Simulation summary

We ran r²SCAN on In2O3 (Ia-3) with Br on 2.08% of the O sites (9.5×10²⁰ cm⁻³) (periodic array of neutral dopants, at the undoped r2SCAN lattice, no spin-orbit coupling) (remark: not checked against measurements) and found that its ΔE on doping of the lowest split VBM level is -0.114 eV, its Bloch spectral weight of the lowest level of the split VBM is 9 %, its doping-induced shift of the second-lowest sublevel of the split valence band edge is -0.021 eV, its Bloch spectral weight of the second level of the split VBM in order of increasing energy is 74 %, its shift on doping of the third-lowest level of the split valence band edge is 0.072 eV and its spectral weight of the third-lowest VBM-derived level is 9 %. When Ag on Ti's site in tetragonal SrTiO3 [I4/mcm] (charge -1, spin 1, about C1 symmetry, nucleus: Ti with 6 O at 1.84 to 2.06 Å, 3.9 Å from the atom with the most spin, mean of 3 alike) is calculated with r2SCAN on HSE06 geometries (remark: not checked against measurements; some of the distortion may be the host's own), the e²qQ/h of ⁴⁷Ti is -15.0 MHz. When the silicon-magnesium pair (SiC–MgC) in C [Fd-3m] (charge +1, spin 1/2, about Cs symmetry, nucleus: C with 3 C at 1.47 to 1.62 Å and 1 Mg at 1.85 Å, with the most spin) is calculated with HSE06 (remark: probably depends on the cell's size), the ¹³C Fermi contact term a is 50.0 MHz, the b(¹³C) (where A∥ = a + 2b) is 31.5 MHz, the spin density integrated over the atom's Voronoi cell is 0.261 electrons, the integrated s spin density inside the atomic PAW sphere is 0.012 electrons and the p contribution to the site's PAW-sphere spin magnetisation is 0.170 electrons. When a gain peak (mostly the symmetric C-H stretch of CH3 bonded to Si) in the infrared difference spectrum (after less before, reacting groups only, field normal to the surface, 20 cm-1 line width) of the step SiHMe3 → SiMe3* + H* on bare Ru(0001) (1.0 nm² cell) is calculated with r2SCAN+rVV10 (remark: such values missed their lab check in r2SCAN+rVV10; the product may have lower forms), the harmonic frequency ω is 2995 1/cm. When an O vacancy near the interface of HfO2/SiO2 on Si(001) (4.6 Å into the amorphous HfO2 from interface 3, the second interface of SiO2 with HfO2, at a site bonded to 3 Hf, Fermi level at the VBM of Si, against O2 molecules) is calculated with r²SCAN (remark: one site in one model; includes a wider rearrangement of the stack; not converged with the cell's size; a lower structure may be missing; not checked against measurements), the formation energy of the +2 charge state is 5.65 eV. When an O atom (bonded to 1 In and 2 Zn; to 1 In and 3 Zn without the defect; 3.05 Å from the defect) at an O vacancy holding one H (charge +1; as H on metal; the missing O was bonded to 1 In and 3 Zn; nearest metals In at 2.0 Å, Zn at 2.1 Å, Zn at 2.3 Å, Zn at 3.1 Å and Zn at 3.2 Å) in amorphous indium-zinc oxide (1:5 In:Zn) is calculated with r²SCAN (remark: not checked against measurements; a learned potential made the glass; without the cell's charged background, about 0.2 eV higher per unit of positive charge; with the core hole its sign may differ), the O 1s XPS binding energy shift (initial-state approximation) referenced to the mean of all O sites in the defect-free film is -0.13 eV and the initial-state contribution to the O 1s binding energy shift, referenced to the same atom with no defect present is -0.03 eV. When the protolytic cleavage of a ligand from MoF5 by CH3CH(CH3)OH yielding Mo(CH3CH(CH3)O)F4 and HF in the gas phase is calculated with ωB97X-D3(BJ), the ΔS_rxn at 298 K and 1 bar is -35.1 J/(mol K) and the zero-point energy correction to the reaction enthalpy is -5.4 kJ/mol. We ran PBEsol ΔSCF on r2SCAN+rVV10 geometries on a surface N atom (bonded to 5 Ti, and to Si of the adsorbate; 0.1 Å above the adsorbate-free surface's top heavy atom) beside intact adsorbed SiCl2 on bare TiN(100) surface (surface coverage 0.86 nm⁻²) (remark: its lab check passed, but had no case like this) and found that its BE(N 1s) relative to the Fermi edge with single-line experimental calibration is 397.56 eV and its N 1s core-level shift with respect to the substrate line is 0.13 eV. When an O atom (bonded to 1 In, 1 Ga and 1 Zn; 3.02 Å from the defect) at interstitial H (charge +1; as a hydroxyl; nearest metals Ga at 2.4 Å, Ga at 2.6 Å, Ga at 2.6 Å, In at 2.6 Å and In at 2.9 Å) in amorphous oxide with a metal composition of In:Ga:Zn = 3:2:1 is calculated with LAK on r2SCAN geometries (remark: such values missed their lab check; a learned potential made the glass), the ¹⁷O quadrupolar coupling constant C_Q is 6.21 MHz. When Ge on B's site at the B core of the 90° Shockley partial in BAs [F-43m] (Burgers vector 1/6⟨112⟩, line along ⟨110⟩, glide plane (111), core structure: glide set, with the double-period reconstruction, one defect per 13.5 Å of line) is calculated with HSE06 on r2SCAN geometries (remark: the same calculation in r2SCAN missed its lab check in Si; includes the potential of a charged line, which depends on the cell), the defect–dislocation interaction energy at defect charge q = +1, with attraction counted as positive is 1.62 eV. When the etch step (*Si)2SiCl2 + Br(g) → (*Si)SiBrCl2 + *Si• (Br• breaking the Si-Si back bond; once the site has reacted with 1 Cl2) on Cl-terminated Si(100)-(2×1), one Cl per dimer atom (cell area 1.18 nm²) is calculated with HSE06-D3(BJ)//r2SCAN+rVV10 (remark: not checked against measurements; includes the strain of a crowded layer; without the halogen atom's spin-orbit coupling), the adsorption energy E_ads prior to reaction, with negative values for exothermic adsorption is -0.26 eV. We ran LAK ΔSCF on r2SCAN geometries on an In atom (with a share of the trapped electrons; neighbours O at 2.14, 2.15, 2.18 and 2.32 Å; nearest metal Ga at 2.59 Å; 2.27 Å from the defect) at an O vacancy holding one H (charge -1; as H on metal; the missing O was bonded to 2 In, 1 Ga and 1 Zn; nearest metals Zn at 2.0 Å, Ga at 2.1 Å, In at 2.3 Å, In at 2.5 Å and In at 3.2 Å) in amorphous In-Ga-Zn oxide (In:Ga:Zn = 3:1:1) (remark: not checked against measurements; a learned potential made the glass; it may ionize in a larger cell; metals trap two of the electrons, and in HSE06 such forms are almost never as stable as charge +1; without the cell's charged background, about 0.2 eV higher per unit of positive charge) and found that its In 3d binding energy relative to the average for indium in the defect-free film is -0.62 eV. We ran r2SCAN ΔSCF on r2SCAN+rVV10 geometries on a Cl atom (in Cl2P; bonded to P; one of 2 alike) of reacted PCl3 (split into Cl2P (on Ge) and Cl (on Ge)) on p(2×2) asymmetric-dimer reconstruction of clean Ge(100) (surface coverage 0.78 nm⁻²) (remark: its lab check passed, but had no case like this; other products may be lower; less sure, as electrons probably drifted into a level that the hole pulls down) and found that its EB(Cl 2p3/2) (adsorbate-free surface E_vac = 0, calibrated to one experimental line) is 204.20 eV. When a chlorine-on-carbon substitution (ClC) in 4H-SiC (polytype 4H, site C_h, q = -1, N_def = 1E20 cm^-3, carrier scattering excluded) is calculated with HSE06 (partly with r2SCAN force constants) + T-matrix and Boltzmann transport (remark: the same calculation in r2SCAN missed its lab check on dopants that give free carriers; the defect's scattering is probably a little low; from a small supercell, whose images affect the defect strongly), the ⟨τph-def⁻¹⟩ at 2 THz (IFC perturbation only) is 0.14 ns⁻¹, the ⟨τph-def⁻¹⟩ at 3 THz (IFC perturbation only) is 0.90 ns⁻¹, the ⟨τph-def⁻¹⟩ at 4 THz (IFC perturbation only) is 3.8 ns⁻¹, the ⟨τph-def⁻¹⟩ at 6 THz (IFC perturbation only) is 37 ns⁻¹, the ⟨τph-def⁻¹⟩ at 8 THz (IFC perturbation only) is 160 ns⁻¹ and the ⟨τph-def⁻¹⟩ at 12 THz (IFC perturbation only) is 140 ns⁻¹. We ran r²SCAN on CoSi2(111) (Si-terminated)/β-Si3N4(0001) CSL interface with Ni in place of Co (minimum-energy site, areal solute density 1/0.49 nm⁻², commensurate 4:1 surface cells, θ = 0°, ε(Si3N4) = -1.2%, -1.2%) (remark: an idealized interface, with no sites tried inside the Si3N4) and found that its shortest Ni-Si distance from the solute is 2.29 Å, its QTAIM charge of the Ni solute is -0.81 e and its Voronoi volume of the Ni solute is 12.7 Å³. When the oxidative attack of HO2⁻ on the Si–Si bond of the SiH2(SiH3)–SiH3 cluster model of Si in water (with 2 extra water molecules treated explicitly, 1 mol L⁻¹ etchant, oxidation via a multistep mechanism) is calculated with r2SCAN-D4/SMD//B3LYP-D4 (remark: this method missed its lab check), the complexation free energy at 25 °C (reactant complex minus separated reactants) is 30.0 kJ/mol, the Gibbs energy of the uncleaved intermediate referenced to infinitely separated reactants at 25 °C is 20.0 kJ/mol, the ΔG‡ of TS2 for Si–O formation with Si–Si cleavage, O–O cleavage and H transfer at 25 °C, measured from the separated reactants is 20.5 kJ/mol and the ΔG of the product complex vs. separated reactants (25 °C) is -484.8 kJ/mol. We ran HSE06 on r2SCAN geometries on an O atom (bonded to 3 Ga at 1.84 to 2.13 Å) (the higher in coupling of 2 such) in a-Ga2O3 (defect-free, melt-quenched sample 7) (remark: such values missed their lab check; a learned potential made the glass) and found that its ¹⁷O quadrupolar coupling constant C_Q is 5.29 MHz. When a Ga atom (neighbours O at 1.83, 1.86, 1.90 and 1.93 Å; nearest metal Ga at 2.95 Å; 3.47 Å from the defect) at interstitial H (charge +1; as a hydroxyl; nearest metals Ga at 2.4 Å, Ga at 2.5 Å, Ga at 2.9 Å, Ga at 3.1 Å and Zn at 3.3 Å) in amorphous Ga-Zn oxide (Ga:Zn = 5:1) is calculated with HSE06 ΔSCF on r2SCAN geometries (remark: not checked against measurements; a learned potential made the glass; without the cell's charged background, about 0.2 eV higher per unit of positive charge), the Ga 2p binding energy relative to the average for gallium in the defect-free film is 0.74 eV. We ran r2SCAN+rVV10 on Au4 adsorbed on single-layer 1T-SnS2 (lowest-energy isomer identified, without surface reaction) (remark: this method missed its lab check; rests on an intact structure that is metastable against reacting with the surface) and found that its −E_form per atom of the adsorbed cluster, relative to isolated adatoms (positive = stable) is 0.84 eV and its energy cost of splitting off one atom as an isolated adatom is 0.85 eV. We ran HISS + one-dimensional multiphonon theory with HSE06 coupling on a tellurium-on-oxygen substitution (TeO) in bixbyite In2O3 [Ia-3] (spin state with total moment 0 μB for defect charge +2 and 1 μB for defect charge +1) (remark: one charge is never the lowest (negative U); from an extrapolated curve; other routes probably dominate; such values missed their lab check badly, and real capture can be far faster) and found that its σn(T = 300 K) for direct multiphonon capture of an electron at a defect of charge +2 is 4.5e-16 cm². We ran HSE06 on Mn on Ga's site next to Sc on Ga's site in wurtzite GaN [P63mc] (charge +2, spin 1, about Cs symmetry, nucleus: Ga with 4 N at 1.92 to 2.04 Å, 3.21 Å from the atom with the most spin, mean of 2 alike) (remark: the isotropic part lacks core polarization) and found that its ⁶⁹Ga principal hyperfine coupling constant (smallest in magnitude) is 23.8 MHz, its ⁶⁹Ga A-tensor eigenvalue of intermediate magnitude is 24.0 MHz and its ⁶⁹Ga principal hyperfine coupling constant (largest in magnitude) is 29.2 MHz. We ran HSE06 ΔSCF on r2SCAN geometries on the metal atom (of those within 4 Å) whose 1s level changes most at interstitial H (charge +1) in a-InGaZnO4 (remark: not checked against measurements; a learned potential made the glass; some sites include a lasting rearrangement of the glass) and found that its site-to-site variation (1σ) in the Ga 2p core-level shift across the 26 sites where the atom in question is Ga is 0.25 eV and its site-to-site variation (1σ) in the In 3d core-level shift across the 13 sites where the atom in question is In is 0.34 eV. We ran r²SCAN on a Ga atom (bonded to 4 O; 3.38 Å from the defect) at interstitial H (charge +1; as a hydroxyl; nearest metals In at 2.5 Å, In at 2.6 Å, In at 2.7 Å, Ga at 2.8 Å and Ga at 2.8 Å) in amorphous indium-gallium oxide (1:1 In:Ga) (remark: not checked against measurements; a learned potential made the glass; includes a lasting rearrangement of the glass; without the cell's charged background, about 0.2 eV higher per unit of positive charge; with the core hole its sign may differ) and found that its Ga 1s XPS binding energy shift (initial-state approximation) referenced to the mean of all Ga sites in the defect-free film is 0.12 eV and its initial-state contribution to the Ga 1s binding energy shift, referenced to the same atom with no defect present is -0.06 eV. We ran HSE06+D3(BJ) on S_O near the a-HfO2/monolayer MoS2 interface (5.5 Å from interface 2 in a-HfO2, coordinated by 3 Hf) (remark: one site in one model; a metastable level; not converged with the cell's size; its depth differs with its charge; this method missed its lab check; includes rebonding) and found that its Franck–Condon level for the +3 → +2 charge change, measured up from the VBM of monolayer MoS2 is 2.15 eV, its E_relax after vertical transition (+3 → +2) is 1.41 eV and its total mass-weighted displacement, +3/+2 is 22.6 amu^½ Å. When Er on Al's site in wurtzite AlN [P63mc] (neutral) is calculated with r2SCAN + T-matrix (remark: not checked against measurements), the lowest phonon scattering resonance frequency (sharp or broad) from phase-shift analysis is 2.9 THz. When a manganese-on-bismuth substitution (MnBi) in rhombohedral Bi2Te3 is calculated with r2SCAN+rVV10, the manganese Bader net charge at a total defect charge of 0 is 0.98 e and the manganese Bader net charge at a total defect charge of -1 is 1.00 e. When the aqueous cleavage of the Si-Si bond of SiH2(NH2)-SiH3 (a cluster model of silicon-rich nitride) by HF (3 further explicit waters, etchant at 1 mol/L, associative path) is calculated with ωB97M-V/C-PCM//B3LYP-D4 (remark: this method missed its lab check; probably overstates the barrier, as another protonated group would leave first), the activation free energy at 25 °C (largest rise from the reactants or any earlier minimum) is 87.9 kJ/mol and the log10 of the per-bond transition state theory rate in s⁻¹ at 25 °C in 1 M etchant is -2.6. We ran RPBE//rev-vdW-DF2 on the elementary step SiCl2N(C(CH3)(NCH3))(CH3)* → SiClN(C(CH3)(NCH3))(CH3)* + Cl* on CoSi2(110) with mixed Co/Si termination and found that its Ea from the adsorbed reactant is 0.16 eV. When an O atom (neighbours Ga at 2.03 Å (which has 5 O), In at 2.11 Å (6 O), In at 2.16 Å (6 O)) in amorphous oxide with a metal composition of In:Ga:Zn = 10:1:1 (1 eV broadening applied, energies calibrated with the experimental ZnO peak, for defect-free quenched realization 6 after reorganising to a lower-energy structure) is calculated with r2SCAN with half a core hole (remark: such values missed their lab check; a learned potential made the glass), the X-ray absorption onset E_onset at the O K edge (0.25 Mb criterion) is 531.19 eV, the O K-edge XAS centroid (528–548 eV) is 538.45 eV, the energy position of peak 1 of 5 in the O K-edge X-ray absorption near-edge structure is 533.4 eV, the photon energy of O K-edge absorption peak 2 of 5 is 536.3 eV, the O K-edge absorption peak energy (3rd of 5 peaks) is 539.6 eV and the photon energy of the 4th of 5 absorption maxima at the oxygen K edge is 542.4 eV. When the Σ7(321)[-111] symmetric tilt GB of CsCl-type RuAl with Mn replacing Ru (solute concentration per unit boundary area: 1.0 nm⁻²) is calculated with PBEsol + Landauer transport (remark: the same calculation in r2SCAN missed its lab check on pure metals' clean boundaries; what a magnetic solute adds depends strongly on the functional; may not be converged), the spin-up channel area-specific resistance is 2.01 fΩ m² and the spin-down areal resistance is 2.23 fΩ m². We ran RPBE//r2SCAN+rVV10 on the ligand transfer F* + GeCl4 → Cl* + GeFCl3, which hands Cl to a top Al atom (originally bonded to 2 O and 2 F) on fluorinated α-Al2O3 (0001) surface with an F coverage of 10.2 nm⁻² (cell area 1.37 nm²) (remark: r2SCAN+rVV10 missed its lab check on barriers; the starting site has a lower form) and found that its energy barrier from the adsorbed state is 0.44 eV, its saddle-point energy relative to the separated reactants is 0.99 eV and its reverse reaction barrier with the products still adsorbed is 0.22 eV. We ran TASK on a near-interface V_Ga at Al2SiO5/GaN(0001) (1.5 Å deep in GaN from interface 2, the N-polar (000-1) face of GaN in contact with Al2SiO5, 4-fold N coordinated) (remark: one site in one model; a metastable level in HSE06; the defect moves or rebonds away from this site; the same calculation in HSE06 missed its lab check) and found that its +2/-1 CTL relative to the GaN VBM is 1.29 eV and its +1/0 CTL relative to the GaN VBM is 1.72 eV.